amorphous SiO2 with 4.1 OH/nm², reaction O-H* + Zr(NMe2)4 → O-Zr(NMe2)3* + HNMe2 (Zr(NMe2)4 = tetrakis(dimethylamido)zirconium) at a full inhibitor layer of acetic acid (bound by AcOH + OH* → C2H3O2* + H2O; 3.4 per nm²), A = 1.45 nm² per cell / rev-vdW-DF2//r2SCAN+rVV10 (remark: not checked against measurements; from a constrained structure, not a true saddle; one patch of a glass that a learned potential made; the slab has a lower form) / transition-state energy (relative to the separated reactants) 0.23 eV / activation barrier (from the adsorbed state) 1.10 eV